Computed values

Formula	Case	Method	Remark	(+/2+) charge transition level above the VBM [eV]	dε(+2/+1)/dP, referenced to the VBM [meV/GPa]	Pressure coefficient of the energy separation from the (+2/+1) level up to the CBM [meV/GPa]
4H-silicon carbide	(Ti_Si–Cl_C) defect complex, lowest formation energy configuration for each q	HSE06	the spin is unsure; not checked against measurements	2.17	9	-6